| crystal | symmetry | theory | result |
|---|---|---|---|
| Pd3Au2In2 | R-3m | DFT (r2SCAN) | bulk modulus 114 GPa |
| monoclinic C4H14Cl2N2Pd | P2_1/c | r2SCAN+rVV10 | nearest neighbours (N–H) 1.02 Å; nearest neighbours (H–C) 1.09 Å; nearest neighbours (N–Pd) 2.05 Å; nearest neighbours (Pd–Cl) 2.32 Å |
| tetragonal BiPt2O4 | I4_1/a | DFT (r2SCAN) | states at the Fermi level 0.31 per eV per atom |
| tetragonal SrNb4O6 | P4/mmm | DFT (r2SCAN) | plasma frequency 3.06 eV; rms Fermi velocity 4.77 ×10⁵ m/s; resistivity times mean free path 26.4 ×10⁻¹⁶ Ω m²; lowest plasma frequency 0.60 eV; highest plasma frequency 3.73 eV; resistivity times mean free path along best axis 17.9 ×10⁻¹⁶ Ω m² |